Crystal; System; Method; Remark; Average ICOHP of the H-N bonds for added H coordinated to 1 N [eV]; avg. H-N bond order from ICOBI, added H on 1 N
AlN(10-10), with one OH on each top Al and one H on each top N, after adsorbing 4.3 HCl per nm²; 0.93 nm² cell; r²SCAN+rVV10; "a rebuilt layer, which a real surface needn't reach; from a provisional projection; the starting surface has a lower form"; -9.16; 0.82